Computed values

With PET-MAD-S 1.6+D3(BJ) (machine-learned potential), we obtain for BiNbLi$_2$O$_6$ (R3, rhombohedral) (-1% biaxial strain in the (0001) plane) an energy relative to the unstrained cell of 2.002 meV/atom and a mean in-plane stress, positive in tension of -2.786 GPa.

Calculations on In2Al3As5 (R3m) (+3% biaxial strain in the (0001) plane) with GFN1-xTB (tight binding) yield an energy relative to the unstrained cell of 11.34 meV/atom and a mean in-plane stress, positive in tension of 2.494 GPa.

Calculations on Na3Li3Cl4I2 (P2/m) (-1.5% biaxial strain in the (100) plane) with PET-MAD-S 1.6+D3(BJ) (machine-learned potential) yield an energy relative to the unstrained cell of 1.746 meV/atom and a mean in-plane stress, positive in tension of -0.871 GPa.

Calculations on CsH$_2$AsO$_4$ (P2$_1$/m, monoclinic) (+1% uniaxial strain along [100]) with PBE yield an energy relative to the unstrained cell of 0.198 meV/atom and a uniaxial stress, positive in tension of 0.585 GPa.

With MACE-MPA-0 (machine-learned potential), we obtain for CdLi$_2$SiO$_4$ (C222$_1$, orthorhombic) (+1.5% uniaxial strain along [001], other dimensions held) an energy relative to the unstrained cell of 1.088 meV/atom and a uniaxial stress, positive in tension of 1.872 GPa.

With PET-OMat-S (machine-learned potential), we obtain for ordered W$_{0.5}$Mo$_{0.5}$N (P3m1, trigonal) (-0.8% biaxial strain in the (0001) plane) an energy relative to the unstrained cell of 3.181 meV/atom and a mean in-plane stress, positive in tension of -6.285 GPa.

With PBE0, we obtain for YLuO3 (R3c) (+1.5% uniaxial strain along [11-20], other dimensions held) (remark: doubtful: it includes the strain energy of another functional's geometry) an energy relative to the unstrained cell of -0.957 meV/atom.

Calculations on In4GaP3Sb2 (R3m) (+0.75% biaxial strain in the (0001) plane) with PET-MAD-S 1.6 (machine-learned potential) yield an energy relative to the unstrained cell of 0.924 meV/atom and a mean in-plane stress, positive in tension of 0.726 GPa.

With PBEsol, we obtain for Ga2AlP3 (Imm2) (+6.75% shear strain between [001] and [100]) (remark: doubtful: it includes the strain energy of another functional's geometry) an energy relative to the unstrained cell of 17.99 meV/atom.

Calculations on Sn$_3$SiGe$_2$ (Imm2, orthorhombic) (+1% biaxial strain in the (001) plane) with r2SCAN yield an energy relative to the unstrained cell of 1.659 meV/atom and a mean in-plane stress, positive in tension of 0.943 GPa.

Calculations on HgMg$_2$SeTe$_2$ (I-4m2, tetragonal) (+1.2% biaxial strain in the (001) plane) with PBE yield an energy relative to the unstrained cell of 1.028 meV/atom and a mean in-plane stress, positive in tension of 0.447 GPa.

With PET-OMat-S (machine-learned potential), we obtain for GaAl4P5 (R3m) (+1% biaxial strain in the (0001) plane) an energy relative to the unstrained cell of 2.337 meV/atom and a mean in-plane stress, positive in tension of 1.766 GPa.